Simulation summary

monoclinic HfO2 (P21/c), S on O's site next to Si on Hf's site | HSE06 (remark: a level of S_O–Si_Hf may be missing) | metastable (6+/5+) level relative to the valence band maximum 1.28 eV | metastable (6+/5+) level's depth below the conduction band minimum 4.41 eV | metastable (3+/2+) level relative to the valence band maximum 1.05 eV | metastable (3+/2+) level's depth below the conduction band minimum 4.64 eV | metastable (2+/+) level relative to the valence band maximum 2.73 eV | metastable (2+/+) level's depth below the conduction band minimum 2.96 eV